{"formula": "KCdSb", "sg": "P4/nmm", "case": "+3% biaxial strain in the (001) plane, other dimensions held", "xc": "WC", "remark": "without LO-TO splitting", "highest-frequency Γ mode without LO–TO splitting [cm^-1]": 141}
{"formula": "TaNbN2", "sg": "C2/m", "case": "at 3 GPa", "xc": "GGA-PBEsol", "theoretical E_g [eV]": 0.00}
{"formula": "In2GeSiO7", "sg": "Cm, #8", "case": "(010)-plane biaxial strain: +2.4%, cell clamped out of plane", "xc": "GGA-PBE", "mean NN distance [Å]": 1.793, "shortest center-to-vertex distance in the O coordination polyhedron [Å]": 1.636, "maximum first-shell O–neighbour separation r_max [Å]": 1.787}
{"formula": "Au4O3S3", "sg": "C2, #5", "case": "ε_biax = +1% in the (001) plane", "xc": "DFT-LDA", "E_strained − E_unstrained [meV per atom]": 1.038, "average in-plane stress (tensile positive) [GPa]": 1.184}